Calculated properties

According to r2SCAN+rVV10, a surface Al atom (bonded to 6 Al, and to F of the adsorbate; 0.3 Å above the adsorbate-free surface's top heavy atom; one of 2 alike) beside reacted WF6 (split into F5W (on Al) and F (on Al)) on bare Al(111) (coverage 0.91 per nm²) (remark: other products may be lower) has a shortest bond length Al-Al of 2.83 Å, a longest bond length Al-Al of 2.87 Å and a bond length Al-F (to the adsorbate) of 1.75 Å.